DFT results

formula; system; method; remark; nuclear quadrupole coupling constant C_Q of ¹⁷O [MHz]; quadrupolar asymmetry
amorphous InGaZnO₄ (a-InGaZnO₄); O atom (bonded to 1 In, 1 Ga and 2 Zn at 1.86 to 2.20 Å), defect-free, quenched sample 6; r²SCAN; "such values missed their lab check; a learned potential made the glass"; -2.88; 0.80